Calculated properties

| Crystal | Space group | Method | Remark | Density of states within about 0.4 eV of the Fermi level [states/eV per atom] | Spin polarisation near the Fermi level [%] | Largest spin moment on one atom [μB] |
|---|---|---|---|---|---|---|
| intermetallic TiTa$_{2}$NbCo$_{8}$ | #8 | DFT (PBEsol) | doubtful: it relaxed to a cell whose proportions differ from the given one's by over 8% | 1.413 | -7.47 | 0.276 |
| titanium vanadium oxide (Ti$_{4}$VO$_{8}$) | #12 | DFT (PBEsol) | - | 0.441 | 23.70 | 1.034 |